At the DFT-PBEsol level, Ba2Mn2Al5In in I4/mmm shows a S-wave velocity of the polycrystalline material of 3.118 km/s and an elastic-constant Debye temperature T_D of 368.2 K.
At the DFT-HSE06 level, TaCo2Ga(110) in Fm-3m (film 8.3 angstroms in thickness) (remark: doubtful) shows a work function Φ of 4.73 eV.